1. bare W(110), reaction [C4H10O3P]H* + Hf(OtBu)4 → [C4H10O3P]Hf(OtBu)3* + tBuOH (Hf(OtBu)4 = tetrakis(tert-butoxo)hafnium) at a full inhibitor layer of butylphosphonic acid (bound by BuPO3H2 → PC4H10O3* + ½ H2; 5.4 per nm²), less one molecule per cell,, 1.48 nm² cell, gas at 10 Pa: transition-state theory on optB88-vdW//r2SCAN+rVV10 (remark: not checked against measurements; a higher saddle may lie on the way; a product has no bond to the surface, and might desorb; an inhibitor lifts off the surface, over an unknown barrier; an unconfirmed saddle; the reference layer relaxed to a lower form; with estimated vibrations) log10(k_rev/s⁻¹) at 250 °C 3.5